DFT results

According to r2SCAN, Ta2MoN5 (tantalum molybdenum nitride) [Cmcm] has a formation enthalpy of -0.9 eV/atom.

At the r2SCAN level, SrTiC [C2/m] shows a formation enthalpy of -0.4 eV/atom.

At the r2SCAN level, SiAs2Se5 [P21/c] shows a formation enthalpy of -0.3 eV/atom.

According to r2SCAN, BaOsO3 (barium osmium oxide) [Pm-3m] has a formation enthalpy of -1.9 eV/atom.

At the r2SCAN level, intermetallic SrMoFe [Imma] shows a formation enthalpy of 0.7 eV/atom.

At the HSE06 level, vanadium dioxide [Pmma] shows a formation enthalpy of -2.6 eV/atom. Experiment gives VO2 (alpha, monoclinic, P21/c) a formation enthalpy of -717.6 kJ/mol (298 K).

At the r2SCAN level, ScRu3Ge (scandium ruthenium germanide) [P21/m] shows a formation enthalpy of -0.3 eV/atom.

At the r2SCAN level, intermetallic MnCoGa2 [R-3m] shows a formation enthalpy of 0.0 eV/atom.

According to r2SCAN, TlGeSe3 [P1] has a formation enthalpy of -0.4 eV/atom.

According to r2SCAN+rVV10, ZnSnSe2 (zinc tin selenide) [Pna21] has a formation enthalpy of -0.5 eV/atom.

At the HSE06+D3 level, YSbSe4 [Pc] shows a formation enthalpy of -1.1 eV/atom.

According to HSEsol, BaAgP (barium silver phosphide) [P63/mmc] has a formation enthalpy of -0.9 eV/atom.

According to r2SCAN, AgGa2ZrO6 [C2/c] has a formation enthalpy of -2.1 eV/atom.

According to r2SCAN, Be6AsP3 [I41md] has a formation enthalpy of -0.3 eV/atom.

At the r2SCAN+rVV10 level, AlSbSiO6 [P321] shows a formation enthalpy of -2.5 eV/atom.

At the r2SCAN level, Al12W5O33 [C2/m] shows a formation enthalpy of -2.9 eV/atom.

At the r2SCAN level, CaFe2O4-type strontium yttrium oxide shows a formation enthalpy of -3.6 eV/atom.

According to r2SCAN+rVV10, vanadium diphosphide [C2/m] has a formation enthalpy of -0.7 eV/atom.

According to r2SCAN, GeW2O6 [Pm] has a formation enthalpy of -2.0 eV/atom.

According to r2SCAN+U, TlRuO4 [P-1] has a formation enthalpy of -0.9 eV/atom.

According to r2SCAN+rVV10, Na2SrSnSe4 [I-42m] has a formation enthalpy of -1.3 eV/atom.

At the r2SCAN level, Sc3AlN4 (scandium aluminum nitride) [R-3m] shows a formation enthalpy of -1.9 eV/atom.

According to r2SCAN+U, Cu2V3O6 (copper vanadium oxide) [P-1] has a formation enthalpy of -1.9 eV/atom.

At the r2SCAN+rVV10 level, ScGa2CrSe6 (scandium gallium chromium selenide) [R-3m] shows a formation enthalpy of -0.9 eV/atom.